{"formula": "BaIrGa2", "sg": "P63/mmc", "xc": "SevenNet-l3i5 (machine-learned potential)", "c44 [GPa]": 18.56, "polycrystalline Poisson's ratio ν (Hill average)": 0.361, "longitudinal wave speed c_L in a polycrystal [km/s]": 3.725, "transverse acoustic velocity v_T in polycrystalline form [km/s]": 1.736, "Debye temperature from elastic constants [K]": 201.8}
{"formula": "LaScHfPt2", "sg": "I-4m2", "xc": "PET-OMat-S (machine-learned potential)", "c44 [GPa]": 16.14, "polycrystalline Poisson's ratio ν (Hill average)": 0.394}